Calculated properties

Compound	Symmetry	System	Functional	Remark	Result
HfTiB2	Pmc2_1, No. 26	-4.5% biaxial strain in (001), no Poisson relaxation	PBE	-	electronic density of states near the Fermi level (within about 0.2 eV) 0.491 states/eV per atom; strain energy E_s 83.16 meV per atom; ⟨σ_∥⟩ (tension positive) -27.63 GPa
SrCr7O12	Im-3, No. 204	-	PBE+U	-	E_f -2.28 eV per atom
3R-WS2	R3m	-1% biaxial strain in the (10-10) plane	SevenNet-l3i5+D3(BJ) (machine-learned potential)	-	strain energy E_s 1.332 meV per atom; ⟨σ_∥⟩ (tension positive) -1.264 GPa
LiCuSi	P-62m, No. 189	-	PBEsol	doubtful: it includes the strain energy of another functional's geometry	E_f -0.13 eV per atom